Computed values

| formula | space group | functional | remark | computed band gap [eV] |
|---|---|---|---|---|
| InAg$_{2}$Tb | Fm-3m, cubic | GGA-PBE | 4f levels left out | 0.00 |